bare Si(100), with buckled dimers (p(2×2)), Si atom (in Br3Si; bonded to 3 Br, and to Si of the surface) of reacted SiBr4 (split into Br3Si (on Si) and Br (on Si)), coverage 0.85 per nm² by r2SCAN ΔSCF on r2SCAN+rVV10 geometries (remark: its lab check passed, but had no case like this; other products may be lower) → Si 2p3/2 XPS binding energy referred to the vacuum level of the surface before adsorption and calibrated to a single measured peak 107.09 eV, Si 2p3/2 chemical shift referenced to the substrate's own Si 2p3/2 line 2.84 eV, initial-state contribution to the Si 2p3/2 core-level shift relative to the substrate peak 2.20 eV, ΔBE_final(Si 2p3/2) vs. substrate peak 0.64 eV
bare TiN(100), Si atom (bonded to O and 3 C) of intact adsorbed SiMe3(OMe), coverage 0.86 per nm² by r2SCAN ΔSCF on r2SCAN+rVV10 geometries (remark: its lab check passed, but had no case like this; the hole is probably overscreened in this small cell) → Si 2p3/2 BE (vs. E_F, one-point calibration to experiment) 102.92 eV